Calculated properties

compound; symmetry; case; method; WF [eV]
Zr8C5N3; R-3m, No. 166; (10-11)-oriented surface, outermost layer a half layer of Zr, subsurface C2N2; r2SCAN; 3.30
Y4Mg2C; Cmmm, No. 65; (110)-oriented surface, outermost layer a half layer of Mg, subsurface Y; r2SCAN; 3.17
SrMg; Pm-3m, No. 221; (100)-oriented surface, outermost layer Mg, subsurface Sr; r2SCAN; 3.37
CsCl-type MgAg; -; (111)-oriented surface, outermost layer Mg, subsurface Ag; r2SCAN; 3.48